DFT results

We ran Boltzmann equation in r2SCAN+rVV10 on RbAu3SnSi2Te6 (P3) (temperature: 300) and found that its average frequency-normalised phonon linewidth at room temperature (Boltzmann transport, r2SCAN) is 10.47 %.
We ran Boltzmann equation in r2SCAN+rVV10 on full-Heusler Ru2ZrSn (temperature: 300) and found that its average frequency-normalised phonon linewidth at room temperature (Boltzmann transport, r2SCAN) is 0.21 % and its off-diagonal share of the lattice thermal conductivity at room temperature from r2SCAN Boltzmann transport is 0.84 %.
When Rb2MgCl4 (Pnma) (temperature: 300) is calculated with Boltzmann equation in r2SCAN, the average frequency-normalised phonon linewidth at room temperature (Boltzmann transport, r2SCAN) is 8.31 %.
When Cs2HgCd3Te5 (P-1) (temperature: 300) is calculated with Boltzmann equation in r2SCAN, the average frequency-normalised phonon linewidth at room temperature (Boltzmann transport, r2SCAN) is 9.39 %.
When As2Te2Se (R-3m) (temperature: 300) is calculated with Boltzmann equation in r2SCAN+rVV10, the average frequency-normalised phonon linewidth at room temperature (Boltzmann transport, r2SCAN) is 10.60 %.
We ran Boltzmann equation in r2SCAN on KP3 (P1) (temperature: 300) and found that its average frequency-normalised phonon linewidth at room temperature (Boltzmann transport, r2SCAN) is 14.46 %.
When Mg3VS4 (P4/mmm) (temperature: 300, grain: 20) is calculated with Boltzmann equation in r2SCAN+rVV10, the average frequency-normalised phonon linewidth at room temperature (Boltzmann transport, r2SCAN) is 1.06 % and the off-diagonal share of the lattice thermal conductivity at room temperature from r2SCAN Boltzmann transport is 2.25 %.
We ran Boltzmann equation in r2SCAN on MnIr2Se4 (Fd-3m) (temperature: 300) and found that its average frequency-normalised phonon linewidth at room temperature (Boltzmann transport, r2SCAN) is 0.32 % and its off-diagonal share of the lattice thermal conductivity at room temperature from r2SCAN Boltzmann transport is 0.87 %.
When BeGeB22As24 (P-42m) (temperature: 300) is calculated with Boltzmann equation in r2SCAN+rVV10, the average frequency-normalised phonon linewidth at room temperature (Boltzmann transport, r2SCAN) is 0.05 % and the off-diagonal share of the lattice thermal conductivity at room temperature from r2SCAN Boltzmann transport is 0.28 %.
We ran Boltzmann equation in r2SCAN on Cs3Bi2V3O12 (R3c) (temperature: 300) and found that its average frequency-normalised phonon linewidth at room temperature (Boltzmann transport, r2SCAN) is 15.25 %.
We ran Boltzmann equation in r2SCAN on Tl2ZnSiTe4 (I-42m) (temperature: 300) and found that its average frequency-normalised phonon linewidth at room temperature (Boltzmann transport, r2SCAN) is 20.84 %.
We ran Boltzmann equation in r2SCAN+rVV10 on cinnabar HgTe (P3121) (temperature: 300) and found that its average frequency-normalised phonon linewidth at room temperature (Boltzmann transport, r2SCAN) is 9.05 %.